compound  symmetry  system  functional  remark  result
cubic BaGeIr  #198  point defect Cs(Ba), substitution level 1/8  DFT-PBEsol  -  substitution energy 2.04 eV
K2NiF4-type dicalcium silicate  -  point defect S(O) (next to 2 Si), substitution level 1/20  PBE0  -  calculated widest gap near the Fermi level 6.065 eV; calculated gap between filled and empty levels 6.065 eV
tetragonal BaNb4O6  #123  point defect Sn(Nb) (5-fold site), substitution level 1/16  DFT-PBEsol  -  density of states within about 0.4 eV of the Fermi level 0.231 states/eV per atom
Yb3Si5  P31m  Sn substituting for Si (3-fold site), 1 in 15  optB86b-vdW  -  density of states within about 0.4 eV of the Fermi level 0.395 states/eV per atom
rhombohedral Hf2N4TiV  #166  -  DFT-PBEsol  without LO-TO splitting  highest zone-center phonon 578 cm-1
CdZn2S2Se  R3m  (11-20) surface, 7.9 Å film  DFT-HSE06  -  mean distance to the nearest neighbour 2.356 Å; distance between the film's outermost nuclei 6.931 Å; shortest distance between two atoms 2.255 Å
tetragonal Al9Cu2Ir  #123  -  DFT-PBEsol  -  density of states within about 0.4 eV of the Fermi level 0.337 states/eV per atom
rhombohedral Cs3CuRb2Sb2  #166  -  DFT-r2SCAN  -  calculated widest gap near the Fermi level 1.425 eV; calculated gap between filled and empty levels 1.425 eV
cubic Pd7Sn  #225  point defect Al(Sn), substitution level 1/4  DFT (LDA)  -  density of states within about 0.4 eV of the Fermi level 1.156 states/eV per atom
Pt3SeS3Te2  P3m1  -  WC  -  density of states within about 0.4 eV of the Fermi level 0.334 states/eV per atom
Cs2KLi3Se3O12  Imm2  -  DFT-r2SCAN  -  formation energy -1.53 eV/atom
orthorhombic ordered Si0.75Ge0.25C  #38  -  HSE12  -  electron effective mass 0.35 m_e
Cu4Al  I4/m  (110) surface, 12.2 Å film  DFT-r2SCAN  -  mean distance to the nearest neighbour 2.497 Å; distance between the film's outermost nuclei 11.07 Å; shortest distance between two atoms 2.458 Å
orthorhombic Pb3S2Se  #71  (100) slab, thickness t = 8.4 Å  HSEsol+SOC  -  calculated band gap 1.33 eV
rhombohedral AgAu2Mg4Rh  #166  -  optPBE-vdW  doubtful: it includes the strain energy of another functional's geometry  formation energy -0.52 eV/atom
orthorhombic Al5Ir6Zr  #65  (010) slab, thickness t = 12.5 Å  DFT-PBEsol  -  work function 5.07 eV
cubic InSc7  #225  -  DFT-r2SCAN  -  lattice constant a 9.185 Å
monoclinic CaGaI3  #12  -  TASK  doubtful  electron effective mass 0.63 m_e
rhombohedral BiCs2I6In  #148  (10-10) slab, thickness t = 7.7 Å  DFT-r2SCAN  -  electron affinity 3.90 eV
rhombohedral F6MgPb  #148  (11-20) slab, thickness t = 8.0 Å  PET-OMat-S (machine-learned potential)  -  surface energy 0.66 J/m2
orthorhombic CdHg2STe2  #44  -  PET-OMat-S (machine-learned potential)  without LO-TO splitting  highest zone-center phonon 214 cm-1
tetragonal BaSi2Zn2  #139  neutral point defect V(Ba), 25-atom supercell, referenced to the pure elements  DFT-HSE06  doubtful: it includes the strain energy of another functional's geometry  formation energy 3.22 eV
MgC2 (magnesium acetylide)  -  (110)-oriented film, thickness ≈ 14 Å, Ge substituted for the outermost C  HSEsol  -  calculated band gap 2.23 eV
tetragonal Co4Ir3Pt  #99  point defect Zn(Ir) (site 2 of 3), 8.33% Zn-doped  BEEF-vdW  -  density of states within about 0.4 eV of the Fermi level 1.255 states/eV per atom; spin polarisation near the Fermi level -21.50 %; net spin moment of the cell 24.11 μB; largest spin moment on one atom 1.734 μB
CoCu7  P2/m  -  r²SCAN+rVV10  -  density of states within about 0.4 eV of the Fermi level 0.405 states/eV per atom; spin polarisation near the Fermi level -30.56 %; largest spin moment on one atom 1.851 μB
monoclinic ordered Cs2As0.5P2.5  #8  -  vdW-DF3-opt1  -  formation energy -0.53 eV/atom
Zr2PdGe2  P4/mbm  (100) surface, 13.2 Å film  DFT (LDA)  -  density of states within about 0.2 eV of the Fermi level 0.663 states/eV per atom
ThSi2-type YSi2  I41/amd  Ta substituting for Y, 5.56% Ta  DFT-r2SCAN  -  density of states within about 0.4 eV of the Fermi level 0.423 states/eV per atom
orthorhombic CaO3Pd  #63  -  DFT (LDA)  -  electron effective mass 0.97 m_e
hexagonal Ag2AsBa2Sb  #187  (11-20) slab, thickness t = 4.7 Å  PET-MAD-S 1.6+D3(BJ) (machine-learned potential)  -  surface energy 0.85 J/m2
monoclinic C5Hf6N2Ti  #8  neutral point defect V(Hf) (site 1 of 6), 42-site supercell  DFT-r2SCAN  -  mean outward shift of the defect site's first shell of neighbours 0.127 Å; largest shift of a host atom 0.142 Å
rhombohedral HgSeTe4Zn4  #160  point defect Sb(Hg), substitution level 1/4  DFT-r2SCAN  -  substitution energy 1.68 eV